Calculated properties

Compound & System & Functional & Remark & Result \\
\hline
water-induced Si–O bond rupture in a low-κ organosilicate modeled as a Si(CH$_3$)(OH)$_2$-OH cluster in aqueous solution & pure water, 3 explicit water molecules added, via the associative pathway & PBE0-D3(BJ)/SMD//B3LYP-D4 & this method missed its lab check & Gibbs free energy barrier at 25 °C (largest rise from the reactants or any preceding minimum) 110.4 kJ/mol; base-10 logarithm of the per-bond Eyring rate (s⁻¹) in neat water at 25 °C -6.6 \\
aqueous cleavage of the Si-O bond of Si(OH)3-OAl(OH)3⁻ (a cluster model of a silicate of Al) by water (helped by H3PO4) & 3 additional explicit H₂O, etchant at 1 mol L⁻¹, associative reaction path & PBE0-D3(BJ)/SMD//B3LYP-D4 & this method missed its lab check; the metal has fewer neighbors than in many solids, so may react far more easily than its film; the metal may hold too few waters; forms with a further bridge, which can be much lower, were left out & Gibbs free energy barrier at 25 °C (largest rise from the reactants or any preceding minimum) 66.2 kJ/mol; log10 of the per-bond transition state theory rate in s⁻¹ at 25 °C in 1 M etchant 1.2 \\
aqueous Si-N scission with H$_3$PO$_4$ as the etching species (SiF$_3$-NHSi(CH$_3$)$_3$ cluster for SiCN) & 3 additional explicit H₂O, etchant at 1 mol L⁻¹, associative reaction path & ωB97M-V/SMD//B3LYP-D4 & this method missed its lab check; rough, as its top isn't a saddle; ωB97M-V's Si-N barriers are far below those from measured etch rates & Gibbs free energy barrier at 25 °C (largest rise from the reactants or any preceding minimum) 63.5 kJ/mol; log10 of the per-bond transition state theory rate in s⁻¹ at 25 °C in 1 M etchant 1.7 \\
zinc–oxygen bond breaking in Zn(OH)(H$_2$O)$_2$–OZn(OH)(H$_2$O)$_2$ on reaction with HF in water (cluster model of an oxide of indium, gallium, zinc or tin, for example IGZO or ITO) & explicit solvation by 3 extra H2O, etchant conc. 1 M, alternate mechanism to the lowest found, via initial addition of the new ligand to the metal & LC-ωPBE-D3(BJ)/SMD//B3LYP-D4 & this method missed its lab check; the metal has fewer neighbors than in many solids, so may react far more easily than its film; the metal may hold too few waters; ωB97M-V's barriers on metals are below measured ones; forms with a further bridge, which can be much lower, were left out & Gibbs free energy barrier at 25 °C (largest rise from the reactants or any preceding minimum) 30.2 kJ/mol \\
OH⁻-induced splitting of SiF$_3$-NHCH$_3$ (SiCN model cluster) at its Si–N bond under aqueous conditions & 3 extra explicit H2O, [etchant] = 1 M, associative alternative to the lowest pathway found & ωB97M-V/SMD//B3LYP-D4 & this method missed its lab check; ωB97M-V's Si-N barriers are far below those from measured etch rates & Gibbs free energy barrier at 25 °C (largest rise from the reactants or any preceding minimum) 40.5 kJ/mol \\
neutral Si–N bond hydrolysis in SiF$_3$–N(CH$_3$)SiH$_3$ (SiCN cluster model) in water & in pure water, 3 extra waters treated explicitly, associative pathway other than the most favorable one found & r2SCAN-D4/SMD//B3LYP-D4 & this method missed its lab check; rough, as a constrained structure stands in for a saddle; the vibrations don't confirm a saddle; a structure keeps a stray imaginary mode; ωB97M-V's Si-N barriers are far below those from measured etch rates & Gibbs free energy barrier at 25 °C (largest rise from the reactants or any preceding minimum) 38.6 kJ/mol \\
aqueous oxidation of the Ge-Ge bond of Ge(OH)2-Ge on an edge of a ten-atom cage cut from germanium and capped with H, as on a (100) face (a cluster model of germanium) by H2O2 & concerted oxidation with 3 additional explicit waters, etchant concentration 1 mol L⁻¹ & LC-ωPBE-D3(BJ)/SMD//B3LYP-D4 & this method missed its lab check; ωB97M-V's barriers for Ge and SiGe are far above those from measured etch rates & Gibbs free energy barrier at 25 °C (largest rise from the reactants or any preceding minimum) 150.1 kJ/mol; log10 of the per-bond transition state theory rate in s⁻¹ at 25 °C in 1 M etchant -13.5 \\
Si–C scission in SiF$_3$–CH=CH$_2$ by aqueous OH⁻ (low-k film cluster model, as made or after plasma exposure) & 3 extra explicit H2O, [etchant] = 1 M, associative alternative to the lowest pathway found & DLPNO-CCSD(T)/CBS//B3LYP-D4 plus ωB97M-V/SMD solvation & this method missed its lab check; rough, as a constrained structure stands in for a saddle & Gibbs free energy barrier at 25 °C (largest rise from the reactants or any preceding minimum) 138.4 kJ/mol \\
the aqueous cleavage of the Si-N bond of Si(NH2)F2-NHSiH3 (a cluster model of silicon nitride) by HO2⁻ (keeping its O-O bond) & 3 further explicit waters, etchant at 1 mol/L, an alternative to the lowest path found, associative path & LC-ωPBE-D3(BJ)/SMD//B3LYP-D4 & this method missed its lab check; ωB97M-V's Si-N barriers are far below those from measured etch rates & Gibbs free energy barrier at 25 °C (largest rise from the reactants or any preceding minimum) 44.6 kJ/mol \\
Si(CH$_3$)$_3$-NHSiH$_3$ + 2 HF reaction (aqueous, Si-N cleavage, SiCN cluster model) & associative reaction path, 1 M etchant as a preformed complex, 3 added explicit waters & ωB97M-V/SMD//B3LYP-D4 & this method missed its lab check; ωB97M-V's Si-N barriers are far below those from measured etch rates & Gibbs free energy barrier at 25 °C (largest rise from the reactants or any preceding minimum) 31.6 kJ/mol; decadic logarithm of the Eyring–Polanyi rate per bond in s⁻¹ at 25 °C with the pre-formed etchant complex at 1 mol dm⁻³ 7.3 \\
the aqueous cleavage of the Si-O bond of Si(OH)2F-OSi(OH)3 (a cluster model of SiO2) by HF & 4 further explicit waters, etchant at 1 mol/L, an alternative to the lowest path found, associative path & ωB97M-V/C-PCM//B3LYP-D4 & this method missed its lab check & Gibbs free energy barrier at 25 °C (largest rise from the reactants or any preceding minimum) 50.3 kJ/mol \\
aqueous Hf-O scission with H$_3$PO$_4$ as the etching species (Hf(OH)$_3$-OHf(OH)$_3$ cluster for HfO$_2$) & 1 explicit waters added, 1 mol/L etchant, incoming group attaches to the metal first & PBE0-D3(BJ)/SMD//B3LYP-D4 & this method missed its lab check; the metal has fewer neighbors than in many solids, so may react far more easily than its film; the metal may hold too few waters; ωB97M-V's barriers on metals are below measured ones; forms with a further bridge, which can be much lower, were left out & free energy of activation ΔG$_{act}$ (25 °C, max. rise from reactants or any prior minimum, even off-path) 51.8 kJ/mol; log10 of the per-bond transition state theory rate in s⁻¹ at 25 °C in 1 M etchant 3.7 \\
the aqueous cleavage of the Sc-O bond of Sc(OH)2(H2O)-OSc(OH)2(H2O) (a cluster model of Sc2O3) by HCl & 3 further explicit waters, etchant at 1 mol/L, its parts already together, a path on which the metal first binds the new group & ωB97M-V/C-PCM//B3LYP-D4 & this method missed its lab check; the metal has fewer neighbors than in many solids, so may react far more easily than its film; the metal may hold too few waters; ωB97M-V's barriers on metals are below measured ones; forms with a further bridge, which can be much lower, were left out & Gibbs free energy barrier at 25 °C (largest rise from the reactants or any preceding minimum) 48.2 kJ/mol; decadic logarithm of the Eyring–Polanyi rate per bond in s⁻¹ at 25 °C with the pre-formed etchant complex at 1 mol dm⁻³ 4.4 \\
HF$_2$⁻-induced splitting of Zr(OH)F$_2$-OZr(OH)$_3$ (ZrO$_2$ model cluster) at its Zr–O bond under aqueous conditions & explicit solvation by 3 extra H2O, etchant conc. 1 M, alternate mechanism to the lowest found, via initial addition of the new ligand to the metal & PBE0-D3(BJ)/SMD//B3LYP-D4 & this method missed its lab check; the metal has fewer neighbors than in many solids, so may react far more easily than its film; the metal may hold too few waters; ωB97M-V's barriers on metals are below measured ones; forms with a further bridge, which can be much lower, were left out & Gibbs free energy barrier at 25 °C (largest rise from the reactants or any preceding minimum) 46.3 kJ/mol \\
aqueous cleavage of the Si-As bond of SiH2(OH)-AsH2 (a cluster model of arsenic-doped silicon) by HF with H3O⁺ & associative reaction path, 1 M etchant as a preformed complex, 3 added explicit waters & PBE0-D3(BJ)/SMD//B3LYP-D4 & this method missed its lab check & Gibbs free energy barrier at 25 °C (largest rise from the reactants or any preceding minimum) 52.5 kJ/mol; decadic logarithm of the Eyring–Polanyi rate per bond in s⁻¹ at 25 °C with the pre-formed etchant complex at 1 mol dm⁻³ 3.6 \\
OH⁻-induced splitting of In(OH)$_2$(H$_2$O)-AsH$_2$ (InAs model cluster) at its In–As bond under aqueous conditions & reactants plus 6 explicit H2O, etchant conc. 1 M, hydrolysis route & LC-ωPBE-D3(BJ)/SMD//B3LYP-D4 & this method missed its lab check; the metal has fewer neighbors than in many solids, so may react far more easily than its film; the metal may hold too few waters; ωB97M-V's barriers on metals are below measured ones & Gibbs free energy barrier at 25 °C (largest rise from the reactants or any preceding minimum) 100.4 kJ/mol; log10 of the per-bond transition state theory rate in s⁻¹ at 25 °C in 1 M etchant -4.8 \\